Q: What does DFT (r2SCAN) give for GaAl<sub>2</sub>N<sub>3</sub> (space group #44) (under an applied pressure of 20 GPa)?
A: The lattice parameter along the a axis is 3.037 angstrom, the unit cell dimension b is 9.108 angstrom, the lattice parameter c is 4.287 angstrom, the density is 4.640 g cm⁻³, the average distance from each atom to its closest neighbor is 1.846 angstrom and the minimum first-shell distance around N is 1.835 angstrom.

Task: estimate the DFT-PBEsol result for MgLaRu2Ge2 (space group P4mm).
Answer: incompressibility 96 GPa

Task: estimate the DFT (r2SCAN) result for InPtPd<sub>2</sub> (space group #123).
Answer: bulk resistivity at room temperature 11.7 micro-ohm cm

Task: estimate the DFT-PBEsol result for Sc<sub>2</sub>InN (space group #166).
Answer: incompressibility 108 GPa

Task: estimate the DFT (r2SCAN) result for Au3Cd2 (space group I4/mmm) (on the lattice of Au3Ag2) (remark: without LO-TO splitting).
Answer: highest Γ-point phonon frequency 152 cm-1

Q: What does hybrid DFT (HSE06) give for InB3P2As2 (space group Amm2)?
A: The modulus of rigidity (Hill average) is 70.86 GPa, the isotropic Young's modulus in the Voigt–Reuss–Hill (VRH) scheme is 175.2 GPa, the Hill-averaged Poisson ratio is 0.236, the theoretical Vickers hardness (H<sub>v</sub>, empirical model) is 10.70 GPa, the isotropic aggregate V<sub>P</sub> is 6.641 km s⁻¹ and the speed of sound (shear waves, polycrystal) is 3.903 km s⁻¹.

Q: What does DFT (r2SCAN) give for Nb2AlC (space group R-3m) (-1.5% biaxial strain in the (0001) plane) (remark: without LO-TO splitting)?
A: The highest Γ-point phonon frequency is 662 cm-1.

Q: What does DFT-PBEsol give for Tl2ThSnS4 (space group P2/m) (remark: doubtful)?
A: The ⟨ε<sub>∞</sub>⟩ is 10.24 and the isotropically averaged refractive index n(λ → ∞) is 3.199.